Computed values

Within one-shot HSE06 on r2SCAN+rVV10 orbitals and geometries, a free-standing (111) film of 5 cation layers cut from polar orthorhombic (Pca21) Hf0.5Zr0.5O2 (polar axis c, Hf and Zr in alternate planes, at -1.5% biaxial strain, with 1 × (OH⁻ added on the positive face and H⁺ added on the negative face) per 44 Å² cell) (remark: not checked against measurements; sensitive to the arrangement of H; the k-mesh can miss a band edge) is found to have a surface ionization energy at the positive end of the polarization of 7.37 eV, an ionization potential (IP) of the negative polar face of 6.97 eV, a P+ surface electron affinity of 1.88 eV, an EA (negative polar face) of 1.47 eV and a calculated E_gap (counting any surface states) of 5.50 eV.
Within one-shot HSE06 on r2SCAN+rVV10 orbitals and geometries, an unsupported 4-cation-layer HfO2 (001) slab cleaved from the monoclinic P21/c phase (with 2 H2O taken up on each face per 26 Å² cell) (remark: this method missed its lab check; sensitive to the arrangement of H; the k-mesh can miss a band edge) is found to have an ionisation energy from the bulk band edge (mean of both faces) of 7.01 eV.
Within HSE06 on r2SCAN+rVV10 geometries, a free-standing (100) film of 8 cation layers cut from tetragonal (P42/nmc) ZrO2 (indexed on a 3.6 × 3.6 × 5.2 Å cell, with 1 × (3 O replaced by 2 N) on each face per 37 Å² cell) (remark: this method missed its lab check; it may have no barrier to the lower form; only metastable; the k-mesh can miss a band edge) is found to have an ionisation energy from the bulk band edge (mean of both faces) of 7.04 eV.
Within one-shot HSE06 on r2SCAN+rVV10 orbitals and geometries, a free-standing (100) film of 6 cation layers cut from θ (C2/m) Al2O3 (indexed on a 11.8 × 2.9 × 5.6 Å cell, 2×1 cell, with 1 × (O added as a peroxide) on each face per 33 Å² cell) (remark: not checked against measurements; the k-mesh can miss a band edge) is found to have an ionization energy averaged over both surfaces of 8.18 eV, a mean electron affinity of the two faces of 1.80 eV and a calculated E_gap (counting any surface states) of 6.37 eV.
a freestanding (100)-oriented film of TiO2 in the α-PbO2 structure (Pbcn, 6 cation layers thick) (indexed on a 4.5 × 5.5 × 4.9 Å cell, bare) was studied in r2SCAN+rVV10 (remark: not checked against measurements; the k-mesh can miss a band edge), where its ionization energy averaged over both surfaces equals 8.12 eV, its mean electron affinity of the two faces equals 5.15 eV and its calculated E_gap (counting any surface states) equals 2.98 eV.